Task: estimate the PBEsol ΔSCF on HSE06 geometries result for an added O atom (bonded to 1 Ga at 1.89 Å, 1 Zn at 2.02 Å and 2 In at 2.20 to 2.36 Å; 6.4 Å into the amorphous InGa3Zn2O8 from the interface) at interstitial O (charge 0; 6.4 Å into the amorphous InGa3Zn2O8 from the interface) in a stack of amorphous Al2O3 on amorphous InGa3Zn2O8 (remark: atoms' shifts narrowly missed their lab check; one small model of the interface; includes a wider rearrangement of the stack; atoms move off their sites).
Answer: core-level O 1s binding-energy shift (relative to the mean line inside the amorphous InGa3Zn2O8 without the defect) -0.09 eV, initial-state part of the O 1s shift (relative to the mean line inside the amorphous InGa3Zn2O8 without the defect) 0.08 eV and final-state (screening) part of the O 1s shift (relative to the mean line inside the amorphous InGa3Zn2O8 without the defect) -0.17 eV

Q: What does HSE give for Sc migration by the vacancy mechanism in CaF2 in Fm-3m (path: the lowest for long-range travel, on Ca's site, paired with a vacancy of Ca, charge -1) (remark: not checked against measurements)?
A: The lowest principal value of the saddle's elastic dipole less the ground state's orientation average (positive if it expands the crystal) is 7.1 eV, the middle principal value of the saddle's elastic dipole less the ground state's orientation average (positive if it expands the crystal) is 14.1 eV and the highest principal value of the saddle's elastic dipole less the ground state's orientation average (positive if it expands the crystal) is 15.0 eV.

Q: What does r2SCAN+rVV10 give for the nonpolar orthorhombic Pbcn polymorph of HfO2 at cation fractions of 3.12% Ba and 6.25% Nb (fully relaxed, single Hf29Nb2BaO64 SQS) (remark: not checked against measurements)?
A: The energy relative to the polar Pca21 phase is 44.1 meV per formula unit.

Task: estimate the HSE result for gallium on the aluminum site adjacent to calcium on the aluminum site in wurtzite AlN (charge +1, spin 1, about C1 symmetry, nucleus: Ca with 5 N at 2.16 to 2.86 Å, part of the defect, 2.22 Å from the atom with the most spin) (remark: the isotropic part lacks core polarization).
Answer: isotropic ⁴³Ca hyperfine coupling a -22.1 MHz and axial ⁴³Ca hyperfine coupling b (A∥ = a + 2b) 3.45 MHz

Task: estimate the r2SCAN+rVV10//rev-vdW-DF2 result for atomic H adsorbed on Al-terminated γ-TiAl(110) precovered with 6.6 H per nm² (1.37 nm² cell) (remark: the same calculation in rev-vdW-DF2 missed its lab check on clean surfaces; the layer has a lower arrangement that the search missed; the slab's lower magnetic state isn't used).
Answer: formation energy (against H2(g)) -0.37 eV and change in adsorption energy from the clean surface (positive if weaker) 0.26 eV

Q: What does rev-vdW-DF2 give for the reaction CH3C(CH2)(CH3)NH2* → CH3C(CH)(CH3)NH2* + H* on W(110)?
A: The C-H distance in the transition state (breaking bond) is 1.51 Å, the magnitude of the transition state's imaginary frequency (rigid slab) is 975 cm-1, the net Bader charge on the adsorbate in the transition state is -0.69 e and the zero-point correction to the forward barrier is -0.16 eV.

Task: estimate the ωB97M-V/SMD//B3LYP-D4 result for the rupture of the Si–N linkage of SiF3–NHSi(OH)3 (a molecular model of silicon nitride) on reaction with the F⁻ ion in water (explicit solvation by 3 further H2O, 1 mol dm⁻³ etchant, by an associative mechanism) (remark: this method missed its lab check; the change with temperature is unreliable; ωB97M-V's Si-N barriers are far below those from measured etch rates).
Answer: Gibbs energy barrier at 80 °C (largest rise from the reactants or any minimum reached first) 53.9 kJ/mol and log10 of the Eyring rate per bond in s⁻¹ (80 °C, 1 mol/L of etchant) 4.9

Task: estimate the GGA-PBEsol result for the band of the skeletal bend at N bonded to two C and two Ru (mixed with the rock of CH3 bonded to N; skeletal bend at N bonded to two C, Ru and Ti; the higher in wavenumber of 2 such; 2 modes per cell) at the reacting site after the step Ti(NMe2)4 → Ti(NMe2)3* + NMe2* on bare Ru(0001) (1.0 nm² cell) (remark: not checked against measurements; the product may have lower forms).
Answer: infrared intensity (per cell, field normal to the surface) 2.1 km/mol

Q: What does r2SCAN+rVV10//rev-vdW-DF2 give for H scission step BHOC(CH3)(CHC(CH3)(O))* → BOC(CH3)(CHC(CH3)(O))* + H* on the (100) facet of Rh (remark: the same calculation in rev-vdW-DF2 missed its lab check; a bond is so stretched that an adsorbate may be little more than its pieces)?
A: The activation barrier from the adsorbed reactant is 0.00 eV.

Q: What does r2SCAN on HSE06 geometries give for titanium on the zirconium site adjacent to fluorine on the oxygen site in m-ZrO2 (charge -1, spin 1, on the O site with 3 Zr at a mean 2.09 Å, about C1 symmetry, nucleus: Zr with 7 O at 2.09 to 2.27 Å, 3.28 Å from the atom with the most spin) (remark: hardly checked against measurements for such a metal; the isotropic part lacks core polarization; in a test radical the isotropic part was over 25% off the all-electron value)?
A: The axial ⁹¹Zr hyperfine coupling b (A∥ = a + 2b) is -0.76 MHz.

Task: estimate the PBEsol on HSE06 geometries result for tin on the gallium site adjacent to manganese on the gallium site in α-GaN (charge +1, spin 2, about C1 symmetry, nucleus: Ga with 4 N at 1.94 to 1.96 Å, 3.16 Å from the atom with the most spin).
Answer: quadrupole coupling eQVzz/h of ⁶⁹Ga 5.98 MHz and net spin on the atom (in its Voronoi cell) 0.013 electrons

Task: estimate the r²SCAN result for an O atom (bonded to 1 In and 2 Zn; 3.48 Å from the defect) at an O vacancy holding one H (charge +1; as H on metal; the missing O was bonded to 3 In; nearest metals In at 2.1 Å, In at 2.2 Å, In at 2.6 Å, Ga at 2.7 Å and Ga at 3.2 Å) in non-crystalline In–Ga–Zn oxide with [In]:[Ga]:[Zn] = 2:1:3 (remark: not checked against measurements; a learned potential made the glass; without the cell's charged background, about 0.2 eV higher per unit of positive charge; with the core hole its sign may differ).
Answer: initial-state O 1s binding-energy shift (relative to its element's mean in the defect-free film) -0.17 eV and initial-state O 1s binding-energy shift (relative to the same atom without the defect) 0.16 eV

Q: What does rev-vdW-DF2 give for solid Fe(C8H13O3)3 (C8H13O3 has SMILES CC([O-])=CC(=O)OC(C)(C)C) (crystal of discrete molecules packed in P21/c, 4 f.u. in the primitive cell)?
A: The mean Fe-O bond length is 2.022 Å, the shortest intermolecular C-H contact is 2.61 Å, the shortest intermolecular H-H contact is 2.05 Å and the shortest intermolecular O-H contact is 2.51 Å.

Q: What does PBE0-D3(BJ)/SMD//B3LYP-D4 give for aqueous-phase scission of the tungsten–oxygen bond in WO2(OH)-OWO2OH (a molecular model for WO3) by the HF2⁻ ion (microsolvated with 1 extra explicit H₂O, c(etchant) = 1 mol L⁻¹, new group adds to the metal first) (remark: this method missed its lab check; includes the metal's uptake of water; the metal may hold too few waters; with so few waters the separated reactants lie too high, so the etchant seems too reactive; forms with a further bridge, which can be much lower, were left out)?
A: The Gibbs energy of the reactant complex relative to the separated reactants (25 °C) is -19.5 kJ/mol, the Gibbs energy of the first intermediate relative to the separated reactants (with the bond whole and a new group other than water on the metal, 25 °C) is -52.0 kJ/mol, the Gibbs energy of the second transition state relative to the separated reactants (W-F forms and H transfer, 25 °C) is -14.2 kJ/mol, the Gibbs energy of the second intermediate relative to the separated reactants (with the bond whole and a new group other than water on the metal, 25 °C) is -64.4 kJ/mol, the Gibbs energy of the third transition state relative to the separated reactants (W-O breaks, 25 °C) is -40.3 kJ/mol and the Gibbs energy of the product complex relative to the separated reactants (25 °C) is -52.5 kJ/mol.

Task: estimate the r²SCAN result for a Zn atom (bonded to 3 O; to 4 O without the defect; 2.69 Å from the defect) at an O vacancy (charge 0; the missing O was bonded to 2 Ga and 1 Zn; nearest metals Ga at 1.2 Å, Ga at 1.5 Å, Zn at 2.7 Å, Ga at 3.5 Å and Zn at 3.6 Å) in gallium zinc oxide (amorphous, 2 Ga per 1 Zn) (remark: such values missed their lab check; a learned potential made the glass; includes a lasting rearrangement of the glass).
Answer: quadrupole coupling C_Q of ⁶⁷Zn 49.5 MHz and field-gradient asymmetry η 0.07

Q: What does r2SCAN ΔSCF give for an O atom (neighbours Ga at 1.82 Å (which has 5 O), Ga at 1.85 Å (4 O), In at 2.09 Å (6 O); 3.66 Å from the defect) at interstitial H (charge -1; as H on metal; nearest metals Ga at 1.5 Å, Ga at 1.9 Å, Ga at 2.8 Å, In at 3.0 Å and Ga at 3.1 Å) in indium gallium oxide (amorphous, 1 In per 2 Ga) (remark: not checked against measurements; a learned potential made the glass; usually not the lowest form at this charge; without the cell's charged background, about 0.2 eV higher per unit of positive charge)?
A: The core-level O 1s binding-energy shift (relative to its element's mean in the defect-free film) is -0.23 eV.